- rhombohedral TlBe2(BO3)F2 [No. 155]: DFT (r2SCAN) maximum longitudinal piezoelectric coefficient e33* 0.05 C m⁻², effective d33 along the optimum direction 0.3 pC/N, largest shear piezoelectric modulus d 0.6 pC/N, magnitude of the hydrostatic piezoelectric coefficient dh 0.0 pC/N, max. longitudinal piezo voltage constant g 2.7 mV m/N, largest electromechanical coupling k_t² 0.0 %
- triclinic ZnCrSF5 [No. 1]: r²SCAN+U and HSE06 maximum longitudinal piezoelectric coefficient e33* 0.30 C m⁻², effective d33 along the optimum direction 8.2 pC/N, largest shear piezoelectric modulus d 12.3 pC/N, magnitude of the hydrostatic piezoelectric coefficient dh 10.4 pC/N, max. longitudinal piezo voltage constant g 192 mV m/N, largest electromechanical coupling k_t² 2.7 %
- Ba2YGaTe5 [Cmc21]: r²SCAN+rVV10 and r²SCAN maximum longitudinal piezoelectric coefficient e33* 0.14 C m⁻², magnitude of the hydrostatic piezoelectric coefficient dh 3.7 pC/N, max. longitudinal piezo voltage constant g 81.9 mV m/N, largest electromechanical coupling k_t² 0.3 %, maximum clamped-film piezoelectric constant e31,f 0.39 C m⁻², highest figure of merit for piezoelectric energy harvesting 1.2 GPa
- tetragonal ordered Mg0.25Hg0.5Cd0.25S [No. 121]: r²SCAN+rVV10 and r²SCAN maximum longitudinal piezoelectric coefficient e33* 0.63 C m⁻², effective d33 along the optimum direction 13.9 pC/N, largest shear piezoelectric modulus d 26.5 pC/N, magnitude of the hydrostatic piezoelectric coefficient dh 0.0 pC/N, max. longitudinal piezo voltage constant g 107 mV m/N, largest electromechanical coupling k_t² 3.6 %
- KZn2(BO3)Br2 [R32]: DFT (r2SCAN) maximum longitudinal piezoelectric coefficient e33* 0.12 C m⁻², effective d33 along the optimum direction 2.5 pC/N, largest shear piezoelectric modulus d 5.8 pC/N, magnitude of the hydrostatic piezoelectric coefficient dh 0.0 pC/N, max. longitudinal piezo voltage constant g 62.7 mV m/N, largest electromechanical coupling k_t² 0.4 %
- MgS [R3m]: DFT (r2SCAN) maximum longitudinal piezoelectric coefficient e33* 0.43 C m⁻², effective d33 along the optimum direction 7.1 pC/N, largest shear piezoelectric modulus d 10.8 pC/N, magnitude of the hydrostatic piezoelectric coefficient dh 0.3 pC/N, max. longitudinal piezo voltage constant g 117 mV m/N, largest electromechanical coupling k_t² 3.2 %
- monoclinic ordered CuAlTe1.5Se0.5 [No. 5]: r²SCAN+rVV10 and r²SCAN maximum longitudinal piezoelectric coefficient e33* 0.03 C m⁻², effective d33 along the optimum direction 0.5 pC/N, largest shear piezoelectric modulus d 0.8 pC/N, magnitude of the hydrostatic piezoelectric coefficient dh 0.1 pC/N, max. longitudinal piezo voltage constant g 5.4 mV m/N, largest electromechanical coupling k_t² 0.0 %
- tetragonal ordered Mg0.25Cd0.75Te [No. 121]: r²SCAN+rVV10 and r²SCAN maximum longitudinal piezoelectric coefficient e33* 0.12 C m⁻², effective d33 along the optimum direction 3.3 pC/N, largest shear piezoelectric modulus d 5.7 pC/N, magnitude of the hydrostatic piezoelectric coefficient dh 0.0 pC/N, max. longitudinal piezo voltage constant g 38.7 mV m/N, largest electromechanical coupling k_t² 0.3 %
- orthorhombic ordered Sr0.5Ca0.5TiO3 [No. 26]: DFT (r2SCAN) maximum longitudinal piezoelectric coefficient e33* 7.82 C m⁻², effective d33 along the optimum direction 50.4 pC/N, largest shear piezoelectric modulus d 103 pC/N, magnitude of the hydrostatic piezoelectric coefficient dh 27.1 pC/N, max. longitudinal piezo voltage constant g 40.7 mV m/N, largest electromechanical coupling k_t² 25.1 %
- BaLaGaO4 [P212121]: DFT (r2SCAN) maximum longitudinal piezoelectric coefficient e33* 0.01 C m⁻², effective d33 along the optimum direction 0.3 pC/N, largest shear piezoelectric modulus d 2.6 pC/N, magnitude of the hydrostatic piezoelectric coefficient dh 0.0 pC/N, max. longitudinal piezo voltage constant g 1.5 mV m/N, largest electromechanical coupling k_t² 0.0 %
- orthorhombic Ba2ZnHfS5 [No. 36]: r²SCAN+rVV10 and r²SCAN maximum longitudinal piezoelectric coefficient e33* 0.12 C m⁻², effective d33 along the optimum direction 1.8 pC/N, largest shear piezoelectric modulus d 4.2 pC/N, magnitude of the hydrostatic piezoelectric coefficient dh 1.3 pC/N, max. longitudinal piezo voltage constant g 14.7 mV m/N, largest electromechanical coupling k_t² 0.2 %
- K3VO2(SO4)2 [P21]: DFT (r2SCAN) maximum longitudinal piezoelectric coefficient e33* 0.19 C m⁻², effective d33 along the optimum direction 6.0 pC/N, largest shear piezoelectric modulus d 14.3 pC/N, magnitude of the hydrostatic piezoelectric coefficient dh 3.9 pC/N, max. longitudinal piezo voltage constant g 114 mV m/N, largest electromechanical coupling k_t² 1.9 %
- CaSb2F12 [C2]: r²SCAN+rVV10 and r²SCAN maximum longitudinal piezoelectric coefficient e33* 0.08 C m⁻², effective d33 along the optimum direction 7.6 pC/N, largest shear piezoelectric modulus d 17.0 pC/N, magnitude of the hydrostatic piezoelectric coefficient dh 0.2 pC/N, max. longitudinal piezo voltage constant g 192 mV m/N, largest electromechanical coupling k_t² 0.6 %
- gamma-lithium beryllium silicate: DFT (r2SCAN) maximum longitudinal piezoelectric coefficient e33* 0.17 C m⁻², effective d33 along the optimum direction 1.1 pC/N, largest shear piezoelectric modulus d 2.1 pC/N, magnitude of the hydrostatic piezoelectric coefficient dh 0.0 pC/N, max. longitudinal piezo voltage constant g 19.8 mV m/N, largest electromechanical coupling k_t² 0.3 %
- chalcopyrite lithium gallium ditelluride [No. 122]: r²SCAN+rVV10 and r²SCAN maximum longitudinal piezoelectric coefficient e33* 0.01 C m⁻², effective d33 along the optimum direction 0.3 pC/N, largest shear piezoelectric modulus d 1.6 pC/N, magnitude of the hydrostatic piezoelectric coefficient dh 0.0 pC/N, max. longitudinal piezo voltage constant g 3.3 mV m/N, largest electromechanical coupling k_t² 0.0 %
- Mg2FeSbO6 [R3]: r²SCAN+U and HSE06 maximum longitudinal piezoelectric coefficient e33* 0.51 C m⁻², effective d33 along the optimum direction 2.7 pC/N, largest shear piezoelectric modulus d 5.4 pC/N, magnitude of the hydrostatic piezoelectric coefficient dh 0.7 pC/N, max. longitudinal piezo voltage constant g 23.1 mV m/N, largest electromechanical coupling k_t² 0.7 %